| Formula | Space group | Case | Functional | Remark | Result |
|---|---|---|---|---|---|
| wurtzite AlN | P63mc, hexagonal | Ru_Al center, charge -1, spin 1, about C3v symmetry, nucleus: N with 4 Al at 1.86 to 1.89 Å, 4.8 Å from the atom with the most spin, mean of 6 alike | PBEsol on HSE06 geometries | the ground state is unsure | a_iso(¹⁴N) 1.53 MHz; dipolar hyperfine coupling T of ¹⁴N (A∥ = A_iso + 2T) 0.25 MHz; ¹⁴N quadrupole coupling constant e²qQ/h -0.38 MHz; spin-up minus spin-down electron count in the atom's Voronoi cell 0.008 electrons |
| wurtzite GaN | P63mc | Os on Ga's site, charge +3, spin 1, about C3v symmetry, nucleus: N with 1 Os at 1.88 Å and 3 Ga at 2.08 Å, 1.88 Å from the atom with the most spin | PBEsol on HSE06 geometries | - | a_iso(¹⁴N) 0.71 MHz; dipolar hyperfine coupling T of ¹⁴N (A∥ = A_iso + 2T) -2.22 MHz; ¹⁴N quadrupole coupling constant e²qQ/h 0.95 MHz; spin-up minus spin-down electron count in the atom's Voronoi cell 0.171 electrons |
| BN | F-43m | S on N's site next to interstitial H, charge +1, spin 1/2, about Cs symmetry, nucleus: N with 4 B at 1.53 to 1.57 Å, 3.6 Å from the atom with the most spin, mean of 2 alike | HSE06 hybrid DFT | this charge is never the stable one | a_iso(¹⁴N) 7.25 MHz; dipolar hyperfine coupling T of ¹⁴N (A∥ = A_iso + 2T) 0.52 MHz; ¹⁴N quadrupole coupling constant e²qQ/h -0.28 MHz; EFG asymmetry parameter η 0.30; spin-up minus spin-down electron count in the atom's Voronoi cell 0.010 electrons; local s-channel spin population (PAW-sphere projection) 0.002 electrons |